Computed values

Na3BN2 (space group P21/c), neutral N interstitial, 24-atom cell by r2SCAN -> net spin magnetic moment per cell 1 μ_B, largest atomic spin magnetic moment 0.366 μ_B
Mg2ZnO3(100) surface (space group P21/m, monoclinic), 15.3 Å film by r2SCAN (remark: doubtful: it includes the strain energy of another functional's geometry) -> surface energy per unit area 3.02 J/m²
ordered Mg0.75Zn0.25O(11-20) surface (space group R-3m, rhombohedral), 6.0 Å film by LDA -> calculated lowest direct bandgap 1.290 eV
ordered Sn0.5Ge0.5O2 (space group Cmmm, orthorhombic) by LDA -> average volume per atom 10.4 Å^3/atom
Na2Li2SeS3 (space group P3m1, trigonal) by SCAN (remark: doubtful: it includes the strain energy of another functional's geometry) -> ΔH_mix relative to NaLiS2 (P3m1) and NaLiSe2 (P3m1) -3.892 meV per atom
ordered Ge1.5Si1.5N4 (space group P-6, hexagonal), substitutional C impurity at the N site (C(N)) (next to 3 Si), 6.25% C by PBE -> net spin magnetic moment per cell 1 μ_B, largest atomic spin magnetic moment 0.384 μ_B
ordered Ta0.5Nb0.5N (space group P-6m2, hexagonal) by PET-OMat-S (machine-learned potential) -> bulk modulus 332 GPa
orthorhombic MgSiN2 (space group Pna21), Sb substituting for Si, 1 in 8 by PBEsol -> net spin magnetic moment per cell 0.999 μ_B, largest atomic spin magnetic moment 0.177 μ_B